{"formula": "H-covered Si(110) surface, apart from the reacting sites", "case": "reaction H2S(g) → SH* + H* (dissociative adsorption) at two bonded surface atoms (bare Si and bare Si), in-plane supercell area 1.25 nm²", "xc": "RPBE//r2SCAN+rVV10", "remark": "not checked against measurements", "adsorption energy of the reactant before it reacts (negative values mean binding) [eV]": -0.27, "E(product) − E(separated reactants) [eV]": -2.08}
{"formula": "α-cristobalite SiO2(101) with 4.9 single silanols per nm²", "case": "reaction O-H* + Hf(OEt)4 → O-Hf(OEt)3* + EtOH (first ligand exchange), 1.63 nm² cell", "xc": "rev-vdW-DF2//r2SCAN+rVV10", "remark": "not checked against measurements", "adsorption energy of the reactant before it reacts (negative values mean binding) [eV]": -1.42, "energy of reaction between isolated reactants and isolated products [eV]": -1.08, "energy of reaction from isolated reactants to isolated products, at the best site identified [eV]": -1.14, "reaction energy ΔE, separated reactants → adsorbed products (before desorption) [eV]": -1.92, "desorption energy of the volatile product [eV]": 0.84}
{"formula": "H-precovered 4H-SiC(000-1) surface with bilayer steps, bare only where the reaction needs open sites", "case": "reaction SiH2(g) + CH3* → CH2(SiH3)* (insertion in a surface bond) at a surface Si atom at a step's edge, H on an adjacent Si, 2.62 nm² surface cell", "xc": "RPBE//r2SCAN+rVV10", "remark": "not checked against measurements; a structure isn't fully relaxed", "adsorption energy of the reactant before it reacts (negative values mean binding) [eV]": -0.14, "E(product) − E(separated reactants) [eV]": -2.02}
{"formula": "hydrogen-terminated Ge(110) surface", "case": "reaction GeCl2(g) + H* → GeHCl2* (insertion in a surface bond) at a surface Ge atom, in-plane supercell area 1.36 nm²", "xc": "r2SCAN+rVV10", "remark": "not checked against measurements", "adsorption energy of the reactant before it reacts (negative values mean binding) [eV]": -0.62, "E(product) − E(separated reactants) [eV]": -1.13}